Computed values

## SrEu4Ag5 (No. 123)
PBEsol results
remark: without LO-TO splitting
top zone-centre optical mode: 114 cm-1